Computed values

NiPtGeSi in #6 was studied in MACE-MPA-0 (machine-learned potential), where its minimum optical phonon frequency ω_min at the Γ point (imaginary modes negative) equals 77.93 cm^-1. B2 ruthenium aluminide in #221 was studied in r²SCAN, where its average DOS within approximately ±0.2 eV of the Fermi level equals 0.746 states/eV per atom and its mean carrier speed at the Fermi energy equals 5.871 10⁵ m/s. Fe2Ru3Ni3 in Pmmm (-1.2% uniaxial strain along [010]) was studied in PET-OMat-S (machine-learned potential), where its strain-induced change in total energy equals 0.878 meV/atom and its uniaxial stress (+ tensile, − compressive) equals -1.905 GPa. Within PBE+D3(BJ), Cd₂PCl in #160 is found to have an atomic volume of 27.6 Å3/atom. Ag2CoSn in Pmm2 was studied in GGA-PBE, where its crystallographic density Dx equals 9.335 g/cc, its ⟨dNN⟩ equals 2.714 angstrom, its lattice constant a equals 4.640 angstrom, its length of lattice vector b equals 5.885 angstrom, its lattice parameter c equals 5.126 angstrom and its average nearest-neighbor distance at the 12-coordinate Co site equals 2.911 angstrom. AgPtCoRu in #47 (P = 4.5 GPa) was studied in GGA-PBEsol, where its longest Ru bond length in the first coordination shell equals 2.717 angstrom and its (V − V0)/V0 equals -2.242 %. InAu₂ in #194 was studied in GGA-PBE, where its average DOS within approximately ±0.2 eV of the Fermi level equals 0.284 states/eV per atom. rubidium fluoride in #225 (uniaxial strain ε = +1% along [110]) was studied in LDA, where its strain-induced change in total energy equals 0.122 meV/atom and its uniaxial stress (+ tensile, − compressive) equals 0.330 GPa.